## V3Re5 [P4/mmm, tetragonal]
HSE06 results
bulk modulus: 343 GPa

## Cs4PI [R-3m, rhombohedral]
PBEsol results
bulk modulus: 8 GPa

## NbWMo2Se8 [Pmm2]
GFN1-xTB (tight binding) results
bulk modulus: 50 GPa

## TaVS5 [P-1]
r2SCAN results
bulk modulus: 44 GPa

## Sc2AlN3 [Pmmn, orthorhombic]
r2SCAN results
bulk modulus: 227 GPa

## SrCa2LiN [P4/mmm, tetragonal]
PET-OMAD-S (machine-learned potential) results
bulk modulus: 37 GPa

## BaAuGe3 [I4mm, tetragonal]
MACE-MPA-0 (machine-learned potential) results
bulk modulus: 61 GPa

## CuZn5 [R32]
SevenNet-l3i5 (machine-learned potential) results
remark: doubtful: it relaxed to a cell whose proportions differ from the given one's by over 8%
bulk modulus: 81 GPa

## Y2ZnGeO6 [R3, rhombohedral]
LDA results
bulk modulus: 140 GPa

## Cu3In2Ge [P6/mmm, hexagonal]
PBEsol results
bulk modulus: 96 GPa

## BeAg2SiSe4 [I-4, tetragonal]
PBEsol results
bulk modulus: 66 GPa

## CoSi2Al6 [P-62m, hexagonal]
SevenNet-0 (machine-learned potential) results
bulk modulus: 82 GPa

## NbW2Pt3 [P4/mmm, tetragonal]
PET-OMat-S (machine-learned potential) results
bulk modulus: 254 GPa

## Mg2AsN3 [Cmc21, orthorhombic]
LDA results
bulk modulus: 145 GPa

## Mo2Cu3Ni [P-6m2, hexagonal]
r2SCAN results
bulk modulus: 199 GPa

## TiVGe [Pmm2, orthorhombic]
PBEsol results
bulk modulus: 160 GPa

## Zr2CO [P4/mmm, tetragonal]
PBEsol results
bulk modulus: 237 GPa

## YSc2InN4 [Pmmm, orthorhombic]
PET-OMat-S (machine-learned potential) results
bulk modulus: 170 GPa

## Zn6S2Te3Se [P1, triclinic]
PBEsol results
bulk modulus: 60 GPa

## ScPt2Zn [I4/mmm, tetragonal]
HISS results
bulk modulus: 176 GPa

## Ni2Ag5 [C2/m, monoclinic]
PET-OMat-S (machine-learned potential) results
bulk modulus: 107 GPa

## Au2Cu3In [P-62m, hexagonal]
PBEsol results
bulk modulus: 142 GPa

## SrAl2SiSn [P3m1]
HSE06 results
bulk modulus: 52 GPa

## CaYAsS [R3m, rhombohedral]
PET-OMat-S (machine-learned potential) results
bulk modulus: 60 GPa